| Compound | Space group | Case | Method | Formation energy of H_i⁺ at the VBM [eV] |
|---|---|---|---|---|
| Bi2Se3 | C2/m | interstitial H | r²SCAN+rVV10, against HSE06's band edges | 0.14 |